{"compound": "BTO (BaTiO3)", "space_group": "P4mm, No. 99", "system": "tetragonal perovskite structure, in tension along [100], other stresses relaxed", "method": "r2SCAN", "remark": "in r2SCAN the structure is unstable, or nearly so, even before it's strained", "volume change (at 1% tensile strain) [%]": 0.2, "volume change (at 2.5% tensile strain) [%]": 0.7, "volume change (at 5% tensile strain) [%]": 1.6, "volume change (at 7.5% tensile strain) [%]": 2.8, "volume change (at 10% tensile strain) [%]": 4.2, "volume change (at 12.5% tensile strain) [%]": 5.6}